Computed values

Task: estimate the transition-state theory on optB88-vdW//r²SCAN+rVV10 result for HfCl4 adsorbed on a full inhibitor layer of dichlorodimethylsilane (bound by SiMe2Cl2 → SiC2H6* + 2 Cl*; 2.0 per nm²) on bare tungsten(110) (1.48 nm² cell) (remark: not checked against measurements; the inhibitors move aside, over an unknown barrier; with estimated vibrations).
Answer: kB T² d ln k_des/dT for molecular desorption at 250 °C 1.09 eV, 150 °C rate constant for desorption as the intact molecule, as log10(k/s⁻¹) 5.3, 250 °C rate constant for desorption as the intact molecule, as log10(k/s⁻¹) 7.8 and 350 °C rate constant for desorption as the intact molecule, as log10(k/s⁻¹) 9.5